First-principles data

With HSE, we obtain for a Cs-on-Ba substitution (CsBa) in BaRh₂Zn₂ (I4/mmm) (1 out of 5) a substitution energy of 2.8 eV.

Calculations on the (110) surface plane of PtGaGe (F-43m) (film 8.4 angstroms in thickness) with HSE12s+SOC (remark: doubtful) yield a density of states within about 0.2 eV of the Fermi level of 0.467 states/eV per atom.

Calculations on the (100) surface of Ti2NbB4 (Immm) (7.6 Å film) with MACE-MPA-0 (machine-learned potential) yield a surface energy of 3.3 J/m².

Calculations on PtPdSi (P4/nmm) with rev-vdW-DF2 yield a density of states within about 0.4 eV of the Fermi level of 0.222 states/eV per atom.

Calculations on Ge substituting for Sb (site 1 of 2) in In6NPSb4 (Pmm2) (1 in 8) with AM05 (remark: doubtful: it includes the strain energy of another functional's geometry) yield a substitution energy of 0.6 eV.

With r²SCAN, we obtain for ZrTi₃MoC₄ (Cm) a mean distance from Ti to its 5 nearest neighbours of 2.187 Å and a mean distance from Zr to its 5 nearest neighbours of 2.245 Å.

Calculations on Rh2PdSi2 (P4/mbm) with r²SCAN yield an energy of formation of -0.7 eV per atom.

Calculations on TaFeAs (P-62m) with GGA-PBEsol yield a density of 12.66 g/cm³, a mean distance to the nearest neighbour of 2.436 Å, a lattice constant a of 6.174 Å, a lattice constant c of 3.714 Å and a mean distance from Ta to its 15 nearest neighbours of 2.875 Å.

With HSE, we obtain for Al substituting for Sn in Au2Cu2Sn (P4/mbm) (1 in 6) a substitution energy of -0.3 eV.

Calculations on In₄NP₂As (Pm) with HSE yield a calculated gap between filled and empty levels of 0.090 eV.

With HSE, we obtain for Pd substituting for Pt in Nb2Mn3Pt (R-3m) (1 in 4) (remark: doubtful: the cell isn't fully relaxed) a density of states within about 0.4 eV of the Fermi level of 0.554 states/eV per atom.

With v2-sregTM, we obtain for the (110) surface plane of Nb₂Ti₃C₅ (C2/m) (film 8.7 angstroms in thickness) a density of states within about 0.2 eV of the Fermi level of 0.329 states/eV per atom.